Relaxed structures from a DFT study of Ti on Zr's site next to Y on Zr's site in ZrO2 (P21/c)

They can include metastable forms and reference structures, such as a clean host or a free molecule. Learned potentials proposed many of the starting structures, and made any amorphous part.

A periodic cell (O96TiYZr46, charge -1), relaxed in HSE06:
144
Lattice="-4.2653 -10.3944 -5.2491 4.2653 -10.3944 5.2491 -11.1837 5.1972 5.2491" pbc="T T T"
Zr -3.367 -10.21 -3.745
O -4.935 -9.07 -2.766
O -4.493 -11.725 -2.462
O -4.475 -6.544 -2.504
O -2.564 -4.376 -1.886
O -2.592 -14.694 -1.832
O -7.755 -9.487 -1.832
O -2.607 -9.515 -1.837
Zr -6.06 -10.616 -1.518
Zr -6.024 -5.401 -1.517
Zr -3.806 -13.222 -1.085
Zr -8.948 -8.007 -1.094
Zr -3.8 -8.026 -1.108
O -2.105 -17.297 -0.789
O -7.261 -12.096 -0.781
O -2.1 -12.102 -0.786
O -12.388 -6.909 -0.792
O -7.243 -6.888 -0.781
O -2.085 -6.926 -0.8
O -0.264 -19.652 -0.197
O -5.385 -14.332 -0.116
O -0.211 -14.34 -0.136
O -10.512 -9.131 -0.126
O -5.379 -9.129 -0.127
O -0.231 -9.136 -0.124
O -5.427 -3.96 -0.068
O -10.533 -3.945 -0.128
O -0.227 -3.947 -0.116
O -4.936 -11.663 0.134
O -10.062 -6.464 0.118
O -4.898 -6.468 0.124
O -3.051 -13.899 0.79
O -8.191 -8.686 0.794
O -3.044 -8.702 0.787
O -13.379 -3.511 0.773
O -8.216 -3.484 0.795
O -2.978 -3.498 0.843
Zr -1.35 -17.989 1.098
Zr -6.501 -12.781 1.106
Zr -1.343 -12.77 1.101
Zr -11.636 -7.586 1.094
Zr -6.48 -7.563 1.1
Zr -1.344 -7.568 1.097
Zr -11.653 -2.396 1.077
Zr -6.491 -2.382 1.099
Zr -1.291 -2.359 1.132
Zr -4.243 -15.381 1.532
Zr 0.906 -15.385 1.529
Zr -9.397 -10.175 1.524
Zr -4.265 -10.174 1.523
Zr 0.881 -10.168 1.51
Zr -9.401 -4.979 1.525
Zr 0.908 -4.979 1.524
Zr -4.234 -4.94 1.517
Zr -4.26 0.224 1.529
O -2.549 -16.517 1.84
O -7.693 -11.285 1.833
O -2.593 -11.31 1.837
O -12.814 -6.097 1.84
O -7.693 -6.092 1.842
O -2.542 -6.099 1.84
O -7.701 -0.892 1.834
O -2.551 -0.897 1.844
O -5.819 -14.264 2.502
O -0.705 -14.288 2.451
O -10.964 -9.064 2.498
O -5.83 -9.056 2.506
O -0.644 -9.03 2.508
O -10.975 -3.868 2.498
O -5.82 -3.852 2.524
O -0.646 -3.856 2.52
O -5.822 1.339 2.499
O -5.365 -16.927 2.741
O -10.51 -11.726 2.748
O -0.267 -11.638 2.669
O -10.496 -6.537 2.743
O -10.507 -1.338 2.736
O -5.376 -11.733 2.752
O -5.368 -6.526 2.758
O -0.21 -6.519 2.752
O -5.369 -1.33 2.756
O -8.638 -14.702 3.41
O -3.492 -14.704 3.416
O -8.641 -9.499 3.422
O -3.498 -9.482 3.406
O 1.722 -9.499 3.403
O -8.642 -4.299 3.412
O -3.494 -4.302 3.429
O -8.645 0.906 3.41
Zr -6.937 -15.821 3.719
Zr -12.075 -10.62 3.724
Zr -6.946 -10.628 3.734
Zr -1.805 -10.603 3.718
Zr -12.081 -5.422 3.716
Zr -6.934 -5.413 3.728
Zr -1.789 -5.417 3.725
Zr -12.083 -0.225 3.71
Zr -6.949 -0.21 3.72
Zr -9.885 -13.259 4.137
Zr -4.694 -13.217 4.148
Y 0.489 -13.15 4.134
Zr 0.46 -8.008 4.148
Zr -9.844 -2.814 4.146
Zr -9.837 -8.014 4.152
Zr -4.708 -8.014 4.156
Zr -4.702 -2.818 4.158
Zr -9.874 2.415 4.171
O -8.146 -12.125 4.437
O -2.995 -12.1 4.452
O 2.359 -11.914 4.467
O -8.139 -6.882 4.486
O -2.995 -6.892 4.465
O -8.138 -1.7 4.454
O -6.273 -9.13 5.136
O -1.121 -9.1 5.111
O -6.27 -3.938 5.131
O -10.966 -11.702 5.369
O -5.817 -11.664 5.367
O -0.715 -11.594 5.392
O -10.946 -6.465 5.354
O -5.812 -6.469 5.401
O -0.652 -6.463 5.366
O -10.948 -1.275 5.377
O -5.811 -1.264 5.376
O -10.807 3.82 5.504
O -3.932 -8.699 6.03
O 1.206 -8.698 6.026
O -9.086 -3.489 6.029
O -3.947 -3.496 6.05
O -9.047 1.663 6.03
O -9.089 -8.668 6.054
Zr -2.232 -7.576 6.343
Zr -7.385 -7.559 6.382
Zr -7.378 -2.38 6.35
Zr -5.139 -10.172 6.783
Zr -5.162 -4.977 6.798
O -8.563 -11.315 7.046
O -8.583 -6.059 7.126
O -3.447 -6.108 7.091
O -8.58 -0.908 7.094
O -6.715 -3.846 7.736
O -6.698 -9.036 7.756
O -6.329 -6.469 8.057
Ti -7.931 -5.391 8.897

A periodic cell (O96TiYZr46, charge -2, net moment 1 μB), relaxed in HSE06:
144
Lattice="-4.2653 -10.3944 -5.2491 4.2653 -10.3944 5.2491 -11.1837 5.1972 5.2491" pbc="T T T"
Zr -3.374 -10.188 -3.744
O -4.943 -9.07 -2.732
O -4.489 -11.721 -2.487
O -4.476 -6.551 -2.508
O -2.58 -4.408 -1.872
O -2.59 -14.681 -1.839
O -7.764 -9.493 -1.819
O -2.604 -9.508 -1.835
Zr -6.058 -10.616 -1.524
Zr -6.026 -5.399 -1.524
Zr -3.814 -13.217 -1.102
Zr -8.952 -8.006 -1.094
Zr -3.803 -8.025 -1.1
O -2.105 -17.271 -0.775
O -7.261 -12.103 -0.787
O -2.107 -12.092 -0.79
O -12.375 -6.918 -0.803
O -7.243 -6.891 -0.784
O -2.081 -6.937 -0.8
O -0.249 -19.53 -0.101
O -5.39 -14.319 -0.124
O -0.223 -14.326 -0.141
O -10.515 -9.133 -0.126
O -5.388 -9.129 -0.117
O -0.224 -9.137 -0.12
O -5.442 -3.966 -0.062
O -0.213 -3.952 -0.117
O -10.525 -3.944 -0.13
O -4.937 -11.658 0.122
O -10.06 -6.461 0.121
O -4.898 -6.471 0.118
O -3.058 -13.892 0.781
O -8.199 -8.678 0.802
O -3.053 -8.702 0.792
O -13.338 -3.52 0.776
O -8.22 -3.476 0.802
O -3.003 -3.509 0.874
Zr -1.333 -17.991 1.095
Zr -6.503 -12.782 1.1
Zr -1.343 -12.766 1.096
Zr -11.642 -7.579 1.093
Zr -6.482 -7.565 1.097
Zr -1.34 -7.575 1.099
Zr -11.641 -2.393 1.08
Zr -6.488 -2.382 1.098
Zr -1.32 -2.342 1.081
Zr -4.239 -15.378 1.527
Zr 0.907 -15.381 1.528
Zr -9.401 -10.174 1.526
Zr -4.269 -10.176 1.525
Zr 0.91 -10.173 1.547
Zr -9.4 -4.978 1.526
Zr 0.902 -4.972 1.523
Zr -4.241 -4.95 1.521
Zr -4.261 0.232 1.527
O -2.551 -16.5 1.843
O -7.69 -11.277 1.825
O -2.603 -11.313 1.836
O -12.817 -6.092 1.837
O -7.689 -6.083 1.833
O -2.542 -6.104 1.838
O -7.698 -0.888 1.832
O -2.56 -0.884 1.852
O -0.709 -14.291 2.444
O -5.818 -14.26 2.499
O -10.963 -9.057 2.496
O -5.835 -9.056 2.507
O -0.685 -9.037 2.503
O -10.968 -3.867 2.502
O -5.824 -3.853 2.53
O -0.648 -3.866 2.516
O -5.825 1.342 2.5
O -5.361 -16.927 2.744
O -5.379 -11.733 2.748
O -0.279 -11.644 2.668
O -10.497 -6.532 2.742
O -5.369 -6.532 2.747
O -0.205 -6.524 2.746
O -10.499 -1.342 2.737
O -10.511 -11.723 2.752
O -5.372 -1.332 2.759
O -8.637 -14.707 3.416
O -3.494 -14.7 3.421
O -8.646 -9.506 3.422
O -3.51 -9.493 3.412
O 1.678 -9.459 3.397
O -8.641 -4.304 3.416
O -3.507 -4.322 3.447
O -8.647 0.905 3.411
Zr -6.935 -15.817 3.716
Zr -12.077 -10.615 3.728
Zr -6.948 -10.626 3.733
Zr -1.802 -10.598 3.714
Zr -12.079 -5.419 3.72
Zr -6.931 -5.415 3.727
Zr -1.782 -5.416 3.72
Zr -12.082 -0.227 3.71
Zr -6.949 -0.212 3.72
Zr -4.692 -13.213 4.147
Y 0.498 -13.148 4.139
Zr 0.476 -8.026 4.137
Zr -9.885 -13.257 4.153
Zr -9.842 -8.01 4.153
Zr -4.708 -8.012 4.155
Zr -9.843 -2.818 4.153
Zr -4.702 -2.822 4.162
Zr -9.874 2.419 4.157
O -8.139 -12.122 4.438
O -2.995 -12.101 4.452
O 2.342 -12.044 4.495
O -8.13 -6.899 4.462
O -2.99 -6.904 4.454
O -8.134 -1.701 4.454
O -6.267 -9.136 5.132
O -1.122 -9.098 5.114
O -6.272 -3.939 5.136
O -10.952 -11.669 5.368
O -5.809 -11.661 5.365
O -0.72 -11.59 5.396
O -10.949 -6.468 5.351
O -5.807 -6.463 5.371
O -0.665 -6.442 5.37
O -10.946 -1.277 5.377
O -5.81 -1.265 5.379
O -10.818 3.888 5.439
O -9.09 -8.683 6.046
O -3.936 -8.689 6.036
O 1.201 -8.681 6.046
O -9.078 -3.487 6.027
O -9.056 1.683 6.034
O -3.949 -3.486 6.056
Zr -2.226 -7.57 6.337
Zr -7.387 -7.554 6.378
Zr -7.376 -2.382 6.359
Zr -5.14 -10.17 6.782
Zr -5.165 -4.987 6.801
O -8.558 -11.318 7.046
O -8.587 -6.093 7.092
O -3.425 -6.087 7.075
O -8.577 -0.901 7.092
O -6.703 -3.842 7.746
O -6.71 -9.056 7.755
O -6.246 -6.519 7.987
Ti -7.844 -5.406 8.92

A periodic cell (O96TiYZr46, charge -1), relaxed in DD-r2SCAN (20.6% exact exchange):
144
Lattice="-4.2734 -10.3983 -5.2344 4.2734 -10.3983 5.2344 -11.1317 5.1992 5.2344" pbc="T T T"
Zr -3.373 -10.214 -3.733
O -4.939 -9.07 -2.749
O -4.48 -11.729 -2.465
O -4.464 -6.548 -2.505
O -2.585 -4.407 -1.855
O -2.61 -14.722 -1.806
O -7.757 -9.513 -1.804
O -2.624 -9.541 -1.809
Zr -6.046 -10.614 -1.513
Zr -6.011 -5.397 -1.514
Zr -3.801 -13.219 -1.083
Zr -8.928 -8.004 -1.091
Zr -3.794 -8.022 -1.104
O -2.083 -17.325 -0.807
O -7.225 -12.123 -0.797
O -2.078 -12.129 -0.805
O -2.061 -6.954 -0.82
O -12.338 -6.935 -0.811
O -7.208 -6.913 -0.798
O -0.274 -19.654 -0.186
O -5.377 -14.337 -0.109
O -0.219 -14.344 -0.129
O -10.49 -9.134 -0.119
O -5.371 -9.132 -0.119
O -0.237 -9.14 -0.117
O -5.417 -3.963 -0.062
O -10.51 -3.946 -0.12
O -0.234 -3.945 -0.11
O -4.913 -11.664 0.126
O -10.025 -6.462 0.112
O -4.875 -6.466 0.117
O -3.056 -13.878 0.808
O -8.182 -8.664 0.815
O -3.049 -8.679 0.807
O -13.356 -3.482 0.794
O -8.206 -3.46 0.814
O -2.984 -3.474 0.861
Zr -1.338 -18.001 1.093
Zr -6.477 -12.789 1.104
Zr -1.332 -12.778 1.097
Zr -11.597 -7.591 1.091
Zr -6.456 -7.569 1.097
Zr -1.333 -7.576 1.094
Zr -11.614 -2.399 1.075
Zr -6.466 -2.386 1.096
Zr -1.284 -2.36 1.125
Zr -4.225 -15.39 1.527
Zr 0.908 -15.394 1.524
Zr -9.366 -10.182 1.521
Zr -4.248 -10.181 1.52
Zr 0.888 -10.176 1.509
Zr -9.369 -4.984 1.521
Zr 0.909 -4.983 1.52
Zr -4.217 -4.947 1.513
Zr -4.243 0.22 1.525
O -2.518 -16.5 1.815
O -7.645 -11.262 1.807
O -2.56 -11.287 1.811
O -12.754 -6.071 1.813
O -7.646 -6.069 1.818
O -2.509 -6.076 1.813
O -7.654 -0.867 1.809
O -2.521 -0.873 1.823
O -5.799 -14.265 2.501
O -0.701 -14.29 2.451
O -10.93 -9.064 2.498
O -5.812 -9.055 2.507
O -0.638 -9.033 2.508
O -10.94 -3.865 2.498
O -0.642 -3.854 2.518
O -5.801 -3.85 2.524
O -5.803 1.343 2.499
O -5.332 -16.934 2.727
O -10.462 -11.733 2.734
O -5.342 -11.737 2.739
O -0.248 -11.644 2.658
O -10.449 -6.54 2.73
O -5.333 -6.528 2.743
O -0.191 -6.523 2.737
O -10.459 -1.34 2.723
O -5.336 -1.332 2.743
O -8.617 -14.729 3.424
O -3.484 -14.731 3.426
O -8.621 -9.526 3.436
O -3.493 -9.508 3.419
O 1.721 -9.523 3.415
O -8.621 -4.323 3.424
O -3.488 -4.327 3.441
O -8.625 0.883 3.422
Zr -6.9 -15.82 3.709
Zr -12.024 -10.616 3.714
Zr -6.91 -10.624 3.725
Zr -1.782 -10.6 3.708
Zr -12.03 -5.416 3.706
Zr -6.897 -5.408 3.718
Zr -1.766 -5.412 3.714
Zr -12.031 -0.218 3.701
Zr -6.912 -0.204 3.711
Zr -9.84 -13.255 4.126
Zr -4.665 -13.215 4.137
Y 0.504 -13.15 4.121
Zr -9.794 -8.009 4.141
Zr -4.679 -8.009 4.145
Zr 0.476 -8.006 4.137
Zr -9.801 -2.808 4.135
Zr -4.673 -2.812 4.148
Zr -9.828 2.423 4.157
O -8.087 -12.152 4.403
O -2.951 -12.127 4.419
O 2.383 -11.939 4.434
O -2.952 -6.916 4.432
O -8.079 -1.724 4.422
O -8.081 -6.907 4.453
O -6.243 -9.133 5.129
O -1.104 -9.103 5.104
O -6.24 -3.94 5.125
O -10.906 -11.699 5.347
O -5.771 -11.664 5.346
O -10.886 -6.462 5.333
O -0.621 -6.461 5.344
O -0.686 -11.594 5.373
O -5.767 -6.467 5.379
O -10.888 -1.27 5.356
O -5.766 -1.26 5.356
O -10.756 3.839 5.469
O -3.914 -8.676 6.035
O 1.211 -8.677 6.03
O -9.054 -3.463 6.034
O -9.016 1.692 6.036
O -9.06 -8.642 6.063
O -3.93 -3.471 6.056
Zr -2.198 -7.582 6.325
Zr -7.331 -2.385 6.335
Zr -7.338 -7.565 6.365
Zr -5.099 -10.18 6.764
Zr -5.124 -4.983 6.782
O -8.489 -11.285 7.001
O -3.392 -6.083 7.051
O -8.508 -6.034 7.088
O -8.509 -0.881 7.053
O -6.656 -9.036 7.741
O -6.678 -3.849 7.727
O -6.267 -6.473 8.027
Ti -7.864 -5.386 8.878

A periodic cell (O96TiYZr46, charge -2, net moment 1 μB), relaxed in DD-r2SCAN (20.6% exact exchange):
144
Lattice="-4.2734 -10.3983 -5.2344 4.2734 -10.3983 5.2344 -11.1317 5.1992 5.2344" pbc="T T T"
Zr -3.38 -10.194 -3.732
O -4.946 -9.071 -2.716
O -4.477 -11.727 -2.486
O -4.466 -6.557 -2.508
O -2.607 -14.712 -1.811
O -7.767 -9.522 -1.791
O -2.622 -9.537 -1.806
O -2.604 -4.444 -1.839
Zr -6.044 -10.615 -1.519
Zr -6.012 -5.396 -1.52
Zr -3.809 -13.216 -1.099
Zr -8.931 -8.004 -1.091
Zr -3.797 -8.023 -1.096
O -2.084 -17.301 -0.793
O -7.224 -12.132 -0.806
O -2.086 -12.121 -0.809
O -2.056 -6.968 -0.82
O -12.325 -6.944 -0.821
O -7.208 -6.918 -0.802
O -0.252 -19.535 -0.094
O -5.381 -14.327 -0.116
O -0.23 -14.332 -0.133
O -10.492 -9.138 -0.118
O -5.379 -9.135 -0.109
O -0.23 -9.143 -0.112
O -5.432 -3.97 -0.057
O -0.217 -3.956 -0.108
O -10.502 -3.947 -0.122
O -4.914 -11.66 0.117
O -10.023 -6.46 0.114
O -4.876 -6.471 0.112
O -3.063 -13.872 0.801
O -8.19 -8.656 0.822
O -3.058 -8.679 0.813
O -13.314 -3.492 0.799
O -8.209 -3.453 0.822
O -3.011 -3.481 0.895
Zr -1.323 -18.004 1.093
Zr -6.478 -12.792 1.098
Zr -1.333 -12.776 1.093
Zr -11.602 -7.585 1.091
Zr -6.458 -7.573 1.095
Zr -1.329 -7.584 1.097
Zr -11.601 -2.397 1.079
Zr -6.462 -2.387 1.095
Zr -1.31 -2.347 1.075
Zr -4.221 -15.388 1.523
Zr 0.91 -15.393 1.525
Zr -9.369 -10.183 1.523
Zr -4.253 -10.184 1.522
Zr 0.915 -10.183 1.542
Zr -9.367 -4.984 1.522
Zr -4.225 -4.956 1.517
Zr 0.904 -4.979 1.52
Zr -4.244 0.227 1.524
O -2.52 -16.482 1.818
O -7.642 -11.256 1.8
O -2.57 -11.291 1.81
O -12.755 -6.067 1.811
O -7.641 -6.061 1.809
O -2.509 -6.081 1.811
O -7.651 -0.863 1.807
O -2.526 -0.858 1.822
O -0.704 -14.294 2.445
O -5.798 -14.263 2.499
O -10.929 -9.057 2.496
O -5.816 -9.056 2.508
O -0.676 -9.039 2.505
O -10.933 -3.866 2.502
O -5.805 -3.852 2.529
O -0.645 -3.864 2.514
O -5.806 1.345 2.501
O -5.327 -16.936 2.73
O -10.461 -11.729 2.739
O -5.345 -11.739 2.735
O -0.261 -11.651 2.657
O -10.448 -6.537 2.729
O -5.335 -6.536 2.734
O -0.185 -6.53 2.733
O -10.45 -1.344 2.725
O -5.337 -1.334 2.745
O -8.614 -14.735 3.429
O -3.488 -14.73 3.433
O -8.626 -9.534 3.435
O -3.504 -9.521 3.426
O 1.68 -9.485 3.411
O -8.62 -4.331 3.429
O -8.625 0.881 3.424
O -3.501 -4.349 3.458
Zr -6.899 -15.817 3.707
Zr -12.026 -10.612 3.718
Zr -6.911 -10.623 3.724
Zr -1.779 -10.597 3.706
Zr -12.028 -5.415 3.711
Zr -6.895 -5.413 3.719
Zr -1.761 -5.412 3.71
Zr -12.031 -0.221 3.703
Zr -6.912 -0.207 3.711
Zr -9.839 -13.254 4.143
Zr -4.663 -13.213 4.136
Y 0.514 -13.15 4.124
Zr -9.798 -8.008 4.142
Zr -4.679 -8.009 4.145
Zr 0.49 -8.023 4.128
Zr -9.799 -2.814 4.142
Zr -4.672 -2.818 4.15
Zr -9.83 2.425 4.145
O -8.079 -12.149 4.406
O -2.95 -12.13 4.419
O 2.384 -12.092 4.447
O -8.071 -6.928 4.429
O -2.946 -6.93 4.421
O -8.074 -1.727 4.422
O -6.237 -9.141 5.126
O -1.105 -9.103 5.108
O -6.241 -3.942 5.13
O -10.892 -11.669 5.348
O -5.762 -11.663 5.345
O -10.89 -6.467 5.33
O -0.634 -6.443 5.348
O -0.689 -11.592 5.375
O -5.763 -6.463 5.353
O -10.886 -1.275 5.356
O -5.764 -1.263 5.358
O -10.76 3.899 5.416
O -3.918 -8.667 6.042
O -9.046 -3.462 6.032
O -9.023 1.708 6.04
O -9.059 -8.663 6.053
O 1.204 -8.659 6.051
O -3.932 -3.462 6.061
Zr -2.193 -7.577 6.321
Zr -7.328 -2.388 6.343
Zr -7.341 -7.562 6.363
Zr -5.1 -10.178 6.764
Zr -5.125 -4.992 6.784
O -8.483 -11.29 7.003
O -8.524 -6.077 7.049
O -3.372 -6.065 7.037
O -8.506 -0.877 7.052
O -6.668 -9.056 7.742
O -6.66 -3.843 7.735
O -6.193 -6.522 7.965
Ti -7.784 -5.401 8.897

A periodic cell (O96TiYZr46, charge -1), relaxed in r2SCAN:
144
Lattice="-4.2817 -10.4501 -5.2588 4.2817 -10.4501 5.2588 -11.1779 5.2251 5.2588" pbc="T T T"
Zr -3.383 -10.257 -3.754
O -4.956 -9.114 -2.763
O -4.486 -11.79 -2.483
O -4.474 -6.581 -2.515
O -2.594 -4.432 -1.858
O -2.618 -14.799 -1.809
O -7.783 -9.565 -1.808
O -2.632 -9.591 -1.814
Zr -6.062 -10.671 -1.521
Zr -6.03 -5.43 -1.519
Zr -3.815 -13.29 -1.091
Zr -3.807 -8.066 -1.11
Zr -8.961 -8.049 -1.099
O -2.087 -17.414 -0.817
O -7.248 -12.187 -0.808
O -2.084 -12.192 -0.814
O -12.381 -6.972 -0.82
O -7.233 -6.951 -0.807
O -2.066 -6.992 -0.828
O -0.277 -19.742 -0.185
O -5.398 -14.41 -0.112
O -0.223 -14.414 -0.131
O -10.533 -9.18 -0.12
O -5.393 -9.179 -0.121
O -0.239 -9.186 -0.118
O -10.55 -3.966 -0.122
O -5.443 -3.985 -0.063
O -0.238 -3.962 -0.112
O -4.926 -11.72 0.124
O -10.058 -6.493 0.114
O -4.89 -6.499 0.119
O -3.069 -13.943 0.816
O -8.214 -8.703 0.822
O -3.06 -8.719 0.815
O -13.404 -3.495 0.802
O -8.236 -3.474 0.823
O -2.999 -3.49 0.872
Zr -1.341 -18.083 1.1
Zr -6.499 -12.848 1.109
Zr -1.336 -12.836 1.105
Zr -11.638 -7.623 1.099
Zr -6.479 -7.603 1.104
Zr -1.335 -7.61 1.101
Zr -11.653 -2.406 1.082
Zr -6.489 -2.394 1.105
Zr -1.292 -2.37 1.13
Zr -4.244 -15.462 1.531
Zr 0.908 -15.465 1.53
Zr -9.403 -10.228 1.525
Zr -4.267 -10.227 1.524
Zr 0.894 -10.226 1.519
Zr -9.407 -5.004 1.526
Zr -4.237 -4.97 1.52
Zr 0.908 -5.003 1.525
Zr -4.263 0.226 1.53
O -2.529 -16.577 1.817
O -7.674 -11.315 1.81
O -2.571 -11.34 1.814
O -12.805 -6.097 1.815
O -7.676 -6.096 1.821
O -2.519 -6.105 1.818
O -7.684 -0.868 1.813
O -2.531 -0.875 1.825
O -0.711 -14.36 2.461
O -5.827 -14.335 2.511
O -10.976 -9.107 2.508
O -5.839 -9.1 2.517
O -0.644 -9.079 2.519
O -10.986 -3.884 2.509
O -5.828 -3.869 2.535
O -0.652 -3.874 2.528
O -5.83 1.35 2.51
O -5.35 -17.02 2.741
O -10.498 -11.79 2.748
O -0.249 -11.705 2.674
O -10.488 -6.572 2.743
O -10.496 -1.348 2.737
O -5.36 -11.796 2.751
O -5.353 -6.562 2.757
O -0.19 -6.558 2.751
O -5.355 -1.34 2.757
O -8.651 -14.805 3.445
O -3.502 -14.808 3.447
O -3.51 -9.559 3.439
O 1.725 -9.579 3.442
O -8.657 -4.348 3.445
O -8.661 0.883 3.445
O -8.656 -9.575 3.456
O -3.506 -4.354 3.462
Zr -6.927 -15.903 3.728
Zr -12.069 -10.672 3.733
Zr -6.937 -10.681 3.743
Zr -1.791 -10.657 3.727
Zr -12.076 -5.446 3.727
Zr -6.925 -5.44 3.738
Zr -1.775 -5.446 3.733
Zr -12.078 -0.223 3.72
Zr -6.94 -0.211 3.731
Zr -9.881 -13.322 4.142
Y 0.491 -13.225 4.141
Zr -4.688 -13.286 4.153
Zr -9.837 -8.053 4.159
Zr -4.703 -8.054 4.163
Zr 0.475 -8.055 4.153
Zr -9.843 -2.827 4.153
Zr -4.696 -2.831 4.165
Zr -9.869 2.429 4.171
O -8.12 -12.214 4.419
O -2.966 -12.191 4.435
O -2.968 -6.955 4.448
O -8.112 -1.737 4.438
O 2.37 -12.016 4.452
O -8.116 -6.944 4.47
O -1.116 -9.151 5.127
O -6.272 -3.96 5.148
O -6.274 -9.18 5.151
O -10.946 -11.753 5.373
O -5.794 -11.721 5.372
O -0.692 -11.654 5.4
O -10.927 -6.493 5.361
O -5.791 -6.498 5.404
O -0.626 -6.493 5.37
O -10.931 -1.274 5.382
O -5.789 -1.266 5.381
O -10.817 3.88 5.47
O -9.1 -8.683 6.095
O -3.936 -8.716 6.069
O 1.209 -8.717 6.064
O -9.094 -3.476 6.069
O -3.951 -3.484 6.088
O -9.064 1.714 6.072
Zr -7.37 -7.597 6.396
Zr -2.212 -7.615 6.357
Zr -7.362 -2.393 6.367
Zr -5.128 -10.227 6.793
Zr -5.152 -5.002 6.81
O -8.527 -11.337 7.029
O -8.544 -6.065 7.121
O -3.412 -6.11 7.079
O -8.547 -0.878 7.079
O -6.693 -9.081 7.776
O -6.708 -3.864 7.762
O -6.293 -6.508 8.062
Ti -7.889 -5.431 8.942

A periodic cell (O96TiYZr46, charge -2, net moment 1 μB), relaxed in r2SCAN:
144
Lattice="-4.2817 -10.4501 -5.2588 4.2817 -10.4501 5.2588 -11.1779 5.2251 5.2588" pbc="T T T"
Zr -3.391 -10.241 -3.751
O -4.964 -9.115 -2.73
O -4.486 -11.787 -2.499
O -4.475 -6.59 -2.518
O -2.615 -14.788 -1.815
O -7.792 -9.572 -1.795
O -2.629 -9.587 -1.811
O -2.611 -4.466 -1.843
Zr -6.062 -10.672 -1.524
Zr -6.03 -5.428 -1.524
Zr -3.822 -13.286 -1.106
Zr -3.811 -8.067 -1.103
Zr -8.964 -8.049 -1.098
O -2.09 -17.389 -0.801
O -7.248 -12.195 -0.815
O -2.091 -12.185 -0.817
O -12.368 -6.982 -0.829
O -7.233 -6.956 -0.809
O -2.062 -7.005 -0.828
O -0.267 -19.633 -0.095
O -5.403 -14.399 -0.119
O -0.234 -14.404 -0.134
O -10.534 -9.184 -0.119
O -5.401 -9.181 -0.111
O -0.234 -9.19 -0.113
O -10.542 -3.968 -0.124
O -5.454 -3.99 -0.059
O -0.222 -3.974 -0.11
O -4.928 -11.717 0.118
O -10.056 -6.492 0.117
O -4.89 -6.502 0.114
O -3.074 -13.937 0.809
O -8.22 -8.698 0.83
O -3.069 -8.72 0.822
O -13.365 -3.509 0.805
O -8.239 -3.468 0.83
O -3.022 -3.494 0.9
Zr -1.326 -18.088 1.1
Zr -6.5 -12.851 1.105
Zr -1.336 -12.835 1.101
Zr -11.644 -7.618 1.099
Zr -6.481 -7.606 1.102
Zr -1.332 -7.618 1.104
Zr -11.643 -2.405 1.085
Zr -6.485 -2.395 1.103
Zr -1.313 -2.353 1.083
Zr -4.24 -15.46 1.527
Zr 0.908 -15.464 1.53
Zr -9.406 -10.23 1.528
Zr -4.271 -10.23 1.527
Zr 0.918 -10.229 1.549
Zr -9.404 -5.004 1.527
Zr -4.243 -4.976 1.522
Zr 0.903 -4.999 1.525
Zr -4.263 0.233 1.529
O -2.531 -16.561 1.822
O -7.672 -11.31 1.804
O -2.58 -11.344 1.814
O -12.804 -6.095 1.815
O -7.671 -6.089 1.814
O -2.519 -6.108 1.815
O -7.681 -0.865 1.811
O -2.538 -0.86 1.827
O -0.713 -14.362 2.457
O -5.825 -14.333 2.509
O -10.975 -9.102 2.507
O -5.844 -9.1 2.519
O -0.681 -9.084 2.516
O -10.98 -3.884 2.512
O -5.832 -3.871 2.539
O -0.654 -3.882 2.523
O -5.833 1.352 2.511
O -5.346 -17.021 2.744
O -5.363 -11.798 2.749
O -0.259 -11.709 2.673
O -10.486 -6.57 2.743
O -5.354 -6.569 2.748
O -0.186 -6.563 2.747
O -10.488 -1.352 2.738
O -10.5 -11.791 2.752
O -5.356 -1.342 2.759
O -8.648 -14.811 3.447
O -3.52 -9.571 3.446
O 1.69 -9.537 3.434
O -8.655 -4.355 3.45
O -8.661 0.882 3.445
O -3.505 -14.807 3.454
O -8.661 -9.584 3.456
O -3.517 -4.372 3.476
Zr -6.926 -15.901 3.725
Zr -12.071 -10.67 3.738
Zr -6.94 -10.683 3.744
Zr -1.788 -10.655 3.725
Zr -12.074 -5.446 3.731
Zr -6.922 -5.444 3.738
Zr -1.769 -5.445 3.729
Zr -12.077 -0.227 3.722
Zr -6.94 -0.213 3.731
Y 0.507 -13.221 4.143
Zr 0.488 -8.07 4.145
Zr -9.886 -13.331 4.158
Zr -4.687 -13.284 4.153
Zr -9.841 -8.052 4.16
Zr -4.704 -8.055 4.162
Zr -9.842 -2.832 4.159
Zr -4.696 -2.837 4.167
Zr -9.872 2.433 4.162
O -8.116 -12.214 4.422
O -2.965 -12.194 4.435
O -8.107 -6.963 4.448
O -2.963 -6.968 4.437
O -8.109 -1.739 4.437
O 2.386 -12.149 4.459
O -6.27 -9.188 5.149
O -1.119 -9.151 5.131
O -6.273 -3.962 5.151
O -10.934 -11.726 5.374
O -5.787 -11.721 5.371
O -0.693 -11.652 5.401
O -10.93 -6.498 5.358
O -5.786 -6.495 5.379
O -0.639 -6.475 5.374
O -10.929 -1.279 5.382
O -5.788 -1.268 5.384
O -10.806 3.924 5.435
O -9.101 -8.7 6.088
O -3.94 -8.708 6.074
O 1.201 -8.699 6.084
O -9.086 -3.475 6.066
O -3.952 -3.478 6.092
O -9.065 1.722 6.074
Zr -7.372 -7.595 6.394
Zr -2.207 -7.61 6.352
Zr -7.36 -2.395 6.375
Zr -5.129 -10.225 6.793
Zr -5.155 -5.013 6.813
O -8.523 -11.343 7.032
O -8.554 -6.097 7.084
O -3.393 -6.094 7.065
O -8.545 -0.877 7.079
O -6.704 -9.099 7.777
O -6.701 -3.865 7.767
O -6.224 -6.551 8.005
Ti -7.817 -5.437 8.947
